First-principles data

Within r2SCAN+rVV10, the etch step (*Si)2SiF2 + H(g) → (*Si)SiHF2 + *Si• (H• breaking the Si-Si back bond; once the site has reacted with 1 F2) on Si(100)-(2×1), with one F on each dimer atom (1.18 nm² cell) is found to have a zero-point correction to the reaction energy (from the separated reactants to the product) of 0.21 eV.
The etch step H(g) → H (on its neighbour Ge), with the surface's Ge-Ge parted (the first reaction of H• near the Ge-Ge back bond of (*Ge)2GeH2; once the site has reacted with 1 H2) on Si0.5Ge0.5(100)-(2×1), with one H on each dimer atom (1.22 nm² cell) was studied in r2SCAN+rVV10 (remark: one random arrangement of the alloy), where its zero-point correction to the reaction energy (from the separated reactants to the product) equals 0.19 eV.